At the r2SCAN level, LiZn₂BO₄ in Pmn2₁ shows a theoretical energy band gap of 3.53 eV.